Simulation summary

Compound, Symmetry, Case, Theory, Result
AlSi₃₈BC₃₈N₂, #6, Sc_Si defect, r2SCAN, defect Huang-Rhys factor S 1.9; room-temperature linewidth of the acceptor emission band 0.40 eV
TmVO4, I41/a, Si on V's site, "the study of a defect (r2SCAN, along one configuration coordinate)", defect Huang-Rhys factor S 17.6